An O atom (bonded to 1 Ga and 3 Zn at 1.87 to 2.11 Å) in a-InGaZnO (In:Ga:Zn = 5:1:3) (no defects, quench #5) was studied in DFT (r2SCAN) (remark: such values missed their lab check; a learned potential made the glass; the sign means little, as η is near 1), where its ¹⁷O NMR quadrupolar coupling parameter C_Q equals -2.82 MHz and its electric-field-gradient (EFG) asymmetry η equals 0.93.
An O atom (bonded to 1 In, 1 Ga and 2 Zn; to 1 In, 1 Ga and 1 Zn without the defect; 2.88 Å from the defect) at an O vacancy with one H 3.3 Å away (charge -1; as H on metal; the missing O was bonded to 2 Ga and 1 Zn; the metals nearest to the vacant site are In at 1.5 Å, Ga at 1.8 Å, Zn at 2.1 Å, In at 3.2 Å and Ga at 3.3 Å) in a-InGaZnO (In:Ga:Zn = 1:2:1) was studied in LAK on r2SCAN geometries (remark: such values missed their lab check; a learned potential made the glass; metals trap two of the electrons, and in HSE06 such forms are almost never as stable as charge +1), where its ¹⁷O NMR quadrupolar coupling parameter C_Q equals -2.35 MHz.
Within LAK on r2SCAN geometries, an O atom (of a hydroxyl; neighbours Ga at 1.88 Å (which has 5 O), Ga at 2.09 Å (5 O); H at 0.990 Å; 0.99 Å from the defect) at interstitial H (charge -1; as a hydroxyl; nearest metals Zn at 2.3 Å, Ga at 2.3 Å, Ga at 2.4 Å, Ga at 2.7 Å and Ga at 3.0 Å) in amorphous Ga-Zn mixed oxide with a molar Ga-to-Zn ratio of 5:1 (remark: such values missed their lab check; a learned potential made the glass; metals trap two of the electrons; includes a lasting rearrangement of the glass; the sign means little, as η is near 1) is found to have a ¹⁷O NMR quadrupolar coupling parameter C_Q of -5.63 MHz and an electric-field-gradient (EFG) asymmetry η of 0.91.
Within DFT (r2SCAN), an O atom (bonded to 2 Ga and 1 Zn at 1.88 to 1.94 Å) in amorphous Ga-Zn oxide (Ga:Zn = 1:2) (defect-free, quenched sample 4) (remark: such values missed their lab check; a learned potential made the glass) is found to have a ¹⁷O NMR quadrupolar coupling parameter C_Q of 5.36 MHz and an electric-field-gradient (EFG) asymmetry η of 0.23.
An O atom (bonded to 3 In and 1 Zn; 2.88 Å from the defect) at interstitial H (charge -1; as a hydroxyl; nearest metals In at 2.5 Å, In at 2.5 Å, In at 2.7 Å, Zn at 2.8 Å and In at 2.9 Å) in amorphous In-Zn mixed oxide with a molar In-to-Zn ratio of 1:1 was studied in LAK on r2SCAN geometries (remark: such values missed their lab check; a learned potential made the glass; it may ionize in a larger cell; metals trap two of the electrons, and in HSE06 such forms are almost never as stable as charge +1; the sign means little, as η is near 1), where its ¹⁷O NMR quadrupolar coupling parameter C_Q equals -3.29 MHz.
An O atom (bonded to 2 In and 2 Ga; 2.61 Å from the defect) at an O vacancy (charge 0; the missing O was bonded to 3 In and 1 Ga; nearest metals In at 1.6 Å, In at 2.0 Å, Ga at 2.4 Å, In at 2.4 Å and In at 3.7 Å) in amorphous In-Ga mixed oxide with a molar In-to-Ga ratio of 1:1 was studied in DFT (r2SCAN) (remark: such values missed their lab check; a learned potential made the glass), where its ¹⁷O NMR quadrupolar coupling parameter C_Q equals -3.79 MHz and its electric-field-gradient (EFG) asymmetry η equals 0.29.
Within LAK on r2SCAN geometries, an O atom (bonded to 1 In and 3 Zn; 3.45 Å from the defect) at an O vacancy holding one H (charge +1; as H on metal; the missing O was bonded to 3 In and 1 Zn; nearest metals In at 2.2 Å, In at 2.3 Å, Zn at 2.7 Å, In at 2.7 Å and Zn at 3.6 Å) in a-InGaZnO (In:Ga:Zn = 10:1:1) (remark: such values missed their lab check; a learned potential made the glass) is found to have a ¹⁷O NMR quadrupolar coupling parameter C_Q of -2.45 MHz.
An O atom (bonded to 1 In and 2 Zn; 2.88 Å from the defect) at interstitial H (charge +1; as a hydroxyl; nearest metals Ga at 2.4 Å, Zn at 2.6 Å, Ga at 2.7 Å, Ga at 2.9 Å and Zn at 3.0 Å) in amorphous In-Ga-Zn oxide (In:Ga:Zn = 1:3:2) was studied in DFT (r2SCAN) (remark: such values missed their lab check; a learned potential made the glass), where its ¹⁷O NMR quadrupolar coupling parameter C_Q equals 4.11 MHz and its electric-field-gradient (EFG) asymmetry η equals 0.58.
An O atom (bonded to 4 In; 3.16 Å from the defect) at an O vacancy holding one H (charge -1; as H on metal; the missing O was bonded to 4 In; nearest metals In at 2.0 Å, In at 2.3 Å, In at 2.3 Å, In at 2.3 Å and In at 3.6 Å) in amorphous In-Ga mixed oxide with a molar In-to-Ga ratio of 3:1 was studied in LAK on r2SCAN geometries (remark: such values missed their lab check; a learned potential made the glass; it may ionize in a larger cell; metals trap two of the electrons, and in HSE06 such forms are almost never as stable as charge +1), where its ¹⁷O NMR quadrupolar coupling parameter C_Q equals -3.30 MHz.
Within HSE06 on r2SCAN geometries, an O atom (bonded to 1 In and 3 Zn; to 2 In and 3 Zn without the defect; 3.33 Å from the defect) at an O vacancy holding two H (charge 0; as two H on metals; the missing O was bonded to 2 In and 2 Zn; nearest metals Zn at 2.1 Å, In at 2.3 Å, In at 2.5 Å, In at 3.0 Å and Zn at 3.3 Å) in amorphous In-Zn mixed oxide with a molar In-to-Zn ratio of 2:1 (remark: such values missed their lab check; a learned potential made the glass; includes a lasting rearrangement of the glass) is found to have a ¹⁷O NMR quadrupolar coupling parameter C_Q of 2.16 MHz.
Within DFT (r2SCAN), an O atom (bonded to 3 Ga at 1.82 to 1.97 Å) (the lower in coupling of 2 such) in amorphous In-Ga mixed oxide with a molar In-to-Ga ratio of 1:5 (no defects, quench #7) (remark: such values missed their lab check; a learned potential made the glass; the sign means little, as η is near 1) is found to have a ¹⁷O NMR quadrupolar coupling parameter C_Q of -5.20 MHz and an electric-field-gradient (EFG) asymmetry η of 0.92.
An O atom (bonded to 2 In and 1 Zn at 2.02 to 2.18 Å) in amorphous In-Zn mixed oxide with a molar In-to-Zn ratio of 1:2 (no defects, quench #5) was studied in DFT (r2SCAN) (remark: such values missed their lab check; a learned potential made the glass), where its ¹⁷O NMR quadrupolar coupling parameter C_Q equals 1.86 MHz and its electric-field-gradient (EFG) asymmetry η equals 0.83.
Within LAK on r2SCAN geometries, an O atom (bonded to 3 Ga; 2.48 Å from the defect) at an O vacancy (charge +2; the missing O was bonded to 2 Ga and 1 Zn; nearest metals Ga at 2.3 Å, Zn at 2.3 Å, Ga at 2.4 Å, Ga at 3.1 Å and Ga at 3.4 Å) in amorphous Ga-Zn mixed oxide with a molar Ga-to-Zn ratio of 2:1 (remark: such values missed their lab check; a learned potential made the glass) is found to have a ¹⁷O NMR quadrupolar coupling parameter C_Q of 5.11 MHz.
Within DFT (r2SCAN), an O atom (bonded to 2 In and 1 Ga; 2.74 Å from the defect) at interstitial H (charge -1; as a hydroxyl; nearest metals Ga at 2.4 Å, Ga at 2.5 Å, In at 2.6 Å, In at 2.9 Å and Ga at 3.3 Å) in a-InGaZnO (In:Ga:Zn = 3:2:1) (remark: such values missed their lab check; a learned potential made the glass; metals trap two of the electrons, and in HSE06 such forms are almost never as stable as charge +1) is found to have a ¹⁷O NMR quadrupolar coupling parameter C_Q of 5.48 MHz and an electric-field-gradient (EFG) asymmetry η of 0.44.
An O atom (bonded to 1 In and 3 Zn; 2.69 Å from the defect) at an O vacancy (charge 0; the missing O was bonded to 1 In and 3 Zn; nearest metals Zn at 1.6 Å, Zn at 2.1 Å, Zn at 2.3 Å, In at 2.6 Å and Zn at 3.3 Å) in amorphous In-Zn oxide (In:Zn = 1:5) was studied in DFT (r2SCAN) (remark: such values missed their lab check; a learned potential made the glass), where its ¹⁷O NMR quadrupolar coupling parameter C_Q equals 3.19 MHz and its electric-field-gradient (EFG) asymmetry η equals 0.52.
Within LAK on r2SCAN geometries, an O atom (bonded to 1 In and 3 Ga; 3.20 Å from the defect) at interstitial H (charge -1; as a hydroxyl; nearest metals Ga at 2.4 Å, Ga at 2.7 Å, In at 2.8 Å, In at 3.0 Å and Ga at 3.1 Å) in a-InGaZnO (In:Ga:Zn = 1:4:1) (remark: such values missed their lab check; a learned potential made the glass; metals trap two of the electrons, and in HSE06 such forms are almost never as stable as charge +1) is found to have a ¹⁷O NMR quadrupolar coupling parameter C_Q of 2.55 MHz.
Within LAK on r2SCAN geometries, an O atom (bonded to 3 Ga; 3.89 Å from the defect) at an O vacancy (charge 0; the missing O was bonded to 3 Ga; nearest metals Ga at 1.4 Å, Ga at 1.8 Å, Ga at 2.2 Å, Ga at 2.8 Å and Ga at 3.0 Å) in amorphous form of Ga2O3 (remark: such values missed their lab check; a learned potential made the glass) is found to have a ¹⁷O NMR quadrupolar coupling parameter C_Q of 4.81 MHz.
An O atom (bonded to 2 In, 1 Ga and 1 Zn; 2.97 Å from the defect) at interstitial H (charge -1; as a hydroxyl; nearest metals Zn at 2.5 Å, In at 2.6 Å, In at 2.7 Å, In at 2.7 Å and In at 2.7 Å) in a-InGaZnO4 (cooling rate 3 K/ps) was studied in LAK on r2SCAN geometries (remark: such values missed their lab check; a learned potential made the glass; metals trap two of the electrons, and in HSE06 such forms are almost never as stable as charge +1; includes a lasting rearrangement of the glass), where its ¹⁷O NMR quadrupolar coupling parameter C_Q equals -2.47 MHz.
An O atom (bonded to 2 In and 1 Ga; to 1 In and 2 Ga without the defect; 2.71 Å from the defect) at interstitial H (charge -1; as a hydroxyl; nearest metals Ga at 2.3 Å, Ga at 2.5 Å, Ga at 2.5 Å, Ga at 2.6 Å and In at 3.0 Å) in amorphous In-Ga mixed oxide with a molar In-to-Ga ratio of 1:2 was studied in HSE06 on r2SCAN geometries (remark: such values missed their lab check; a learned potential made the glass; metals trap two of the electrons, and in HSE06 such forms are almost never as stable as charge +1; includes a lasting rearrangement of the glass), where its ¹⁷O NMR quadrupolar coupling parameter C_Q equals 5.30 MHz.
Within LAK on r2SCAN geometries, an O atom (bonded to 2 In and 1 Ga; to 3 In and 1 Ga without the defect; 2.38 Å from the defect) at interstitial H (charge +1; as a hydroxyl; nearest metals In at 2.5 Å, In at 2.6 Å, In at 2.7 Å, Ga at 2.7 Å and Zn at 3.0 Å) in amorphous In-Ga-Zn oxide (In:Ga:Zn = 5:1:6) (remark: such values missed their lab check; a learned potential made the glass; the sign means little, as η is near 1) is found to have a ¹⁷O NMR quadrupolar coupling parameter C_Q of 3.87 MHz.
Within DFT (r2SCAN), an O atom (bonded to 1 Ga and 3 Zn; 2.75 Å from the defect) at an O vacancy (charge 0; the missing O was bonded to 1 Ga and 2 Zn; nearest metals Ga at 1.5 Å, Zn at 1.5 Å, Zn at 2.2 Å, Zn at 3.2 Å and Zn at 3.6 Å) in amorphous Ga-Zn mixed oxide with a molar Ga-to-Zn ratio of 1:5 (remark: such values missed their lab check; a learned potential made the glass) is found to have a ¹⁷O NMR quadrupolar coupling parameter C_Q of 2.27 MHz and an electric-field-gradient (EFG) asymmetry η of 0.38.
An O atom (bonded to 3 In and 1 Ga; 3.99 Å from the defect) at interstitial H (charge -1; as a hydroxyl; nearest metals In at 2.8 Å, In at 2.9 Å, Ga at 2.9 Å, In at 3.0 Å and In at 3.1 Å) in amorphous In-Ga mixed oxide with a molar In-to-Ga ratio of 2:1 was studied in DFT (r2SCAN) (remark: such values missed their lab check; a learned potential made the glass; metals trap two of the electrons, and in HSE06 such forms are almost never as stable as charge +1; includes a lasting rearrangement of the glass), where its ¹⁷O NMR quadrupolar coupling parameter C_Q equals 3.20 MHz and its electric-field-gradient (EFG) asymmetry η equals 0.46.
An O atom (bonded to 3 Ga at 1.83 to 1.96 Å) in a-InGaZnO (In:Ga:Zn = 2:3:1) (no defects, quench #3) was studied in HSE06 on r2SCAN geometries (remark: such values missed their lab check; a learned potential made the glass), where its ¹⁷O NMR quadrupolar coupling parameter C_Q equals 4.34 MHz.
An O atom (bonded to 4 In at 2.14 to 2.39 Å) in amorphous In-Zn mixed oxide with a molar In-to-Zn ratio of 5:1 (no defects, quench #6) was studied in DFT (r2SCAN) (remark: such values missed their lab check; a learned potential made the glass), where its ¹⁷O NMR quadrupolar coupling parameter C_Q equals 2.13 MHz and its electric-field-gradient (EFG) asymmetry η equals 0.25.
Within DFT (r2SCAN), an O atom (bonded to 2 In and 2 Zn; 3.47 Å from the defect) at interstitial H (charge +1; as a hydroxyl; nearest metals In at 2.6 Å, In at 2.6 Å, In at 2.6 Å, Ga at 2.7 Å and In at 2.8 Å) in a-InGaZnO (In:Ga:Zn = 3:1:1) (remark: such values missed their lab check; a learned potential made the glass; includes a lasting rearrangement of the glass) is found to have a ¹⁷O NMR quadrupolar coupling parameter C_Q of 1.95 MHz and an electric-field-gradient (EFG) asymmetry η of 0.30.
Within DFT (r2SCAN), an O atom (bonded to 2 In and 1 Zn; to 2 In, 1 Ga and 1 Zn without the defect; 3.10 Å from the defect) at interstitial H (charge +1; as a hydroxyl; nearest metals Zn at 2.5 Å, In at 2.7 Å, Zn at 2.7 Å, In at 2.8 Å and In at 3.5 Å) in a-InGaZnO (In:Ga:Zn = 2:1:2) (remark: such values missed their lab check; a learned potential made the glass; includes a lasting rearrangement of the glass; the sign means little, as η is near 1) is found to have a ¹⁷O NMR quadrupolar coupling parameter C_Q of -3.52 MHz and an electric-field-gradient (EFG) asymmetry η of 0.91.
Within HSE06 on r2SCAN geometries, an O atom (bonded to 1 In and 3 Zn at 1.92 to 2.43 Å) in amorphous In-Zn mixed oxide with a molar In-to-Zn ratio of 1:3 (no defects, quench #6) (remark: such values missed their lab check; a learned potential made the glass) is found to have a ¹⁷O NMR quadrupolar coupling parameter C_Q of 3.45 MHz.
An O atom (bonded to 4 In; 2.91 Å from the defect) at interstitial H (charge -1; as H on metal; nearest metals In at 1.7 Å, In at 3.1 Å, In at 3.1 Å, In at 3.2 Å and In at 3.5 Å) in amorphous form of In2O3 was studied in DFT (r2SCAN) (remark: such values missed their lab check; a learned potential made the glass; usually not the lowest form at this charge; includes a lasting rearrangement of the glass; the sign means little, as η is near 1), where its ¹⁷O NMR quadrupolar coupling parameter C_Q equals -2.03 MHz and its electric-field-gradient (EFG) asymmetry η equals 0.95.